DFT results

1. Mg$_6$CdSe$_3$Te$_4$ [R3m]: PET-OMat-S (machine-learned potential) C$_{44}$ 11.30 GPa, Poisson's ratio (Voigt–Reuss–Hill average) 0.343, longitudinal sound velocity v$_l$ (polycrystalline) 3.812 km/s, transverse elastic wave velocity in the polycrystal 1.865 km/s, Debye temperature derived from elastic moduli 197.7 K
2. ScInAsCl [R3m]: r2SCAN+rVV10 (remark: without LO-TO splitting) highest Γ-point phonon frequency 376 1/cm